First-principles data

Calculations on arsenic replacing sulfur in trigonal Ga₄Se₃S (P3m1, no. 156) (1/4 substitution) with PBE+D3(BJ) (remark: doubtful) yield a net spin moment of the cell of 0.218 μB and a largest spin moment on one atom of 0.030 μB.

Calculations on Ti substituting for Cr in CrF3 (R-3c) (1 in 8) with vdW-DF-C09 yield a net spin moment of the cell of 22 μB and a largest spin moment on one atom of 2.883 μB.